When the recoil ejection of H from the surface of H-modified Cu(111) (18.2 H nm⁻² added to the bare surface) (kick along the outward normal to the H atom, which has 3 H-Cu bonds to the surface and is outermost, 0.66 nm² cell at 0 K) is calculated with RPBE on r2SCAN geometries (remark: the same calculation in r2SCAN missed its lab check on differences between elements' cohesive energies), the frozen-atom removal energy (to take neutral H far away with every atom frozen) is 2.08 eV.
When an O atom (bonded to 1 In and 2 Zn; 3.53 Å from the defect) at an O vacancy holding one H (charge -1; as H on metal; the missing O was bonded to 2 In and 1 Ga; nearest metals Ga at 1.9 Å, In at 2.0 Å, In at 3.1 Å, Zn at 3.1 Å and In at 3.8 Å) in low-density amorphous InGaZnO4 (4.75 g/cm³) is calculated with HSE06 on r2SCAN geometries (remark: such values missed their lab check; a learned potential made the glass; it may ionize in a larger cell; metals trap two of the electrons, and in HSE06 such forms are almost never as stable as charge +1), the quadrupole coupling C_Q of ¹⁷O is 4.55 MHz.
We ran HSE06 on r2SCAN geometries on an O atom (bonded to 4 Zn; 3.30 Å from the defect) at an O vacancy holding one H (charge -1; as H on metal; the missing O was bonded to 1 Ga and 3 Zn; nearest metals Ga at 1.8 Å, Zn at 1.9 Å, Zn at 2.2 Å, Zn at 2.6 Å and Zn at 3.3 Å) in amorphous oxide with a metal composition of In:Ga:Zn = 1:3:6 (remark: such values missed their lab check; a learned potential made the glass; metals trap two of the electrons, and in HSE06 such forms are almost never as stable as charge +1) and found that its quadrupole coupling C_Q of ¹⁷O is -1.48 MHz.
We ran HSE06 on r2SCAN geometries on an O atom (neighbours Zn at 1.96 Å (which has 3 O), In at 2.16 Å (6 O), In at 2.16 Å (5 O), In at 2.31 Å (6 O); 3.15 Å from the defect) at an O vacancy (charge +1; the missing O was bonded to 1 In and 3 Zn; nearest metals Zn at 1.5 Å, Zn at 2.1 Å, In at 2.5 Å, Zn at 3.5 Å and Ga at 3.6 Å) in amorphous oxide with a metal composition of In:Ga:Zn = 2:1:2 (remark: a learned potential made the glass; it may ionize in a larger cell; this form is never the stable one in HSE06) and found that its net s spin on the atom (in its PAW sphere) is 0.004 electrons and its net p spin on the atom (in its PAW sphere) is 0.026 electrons.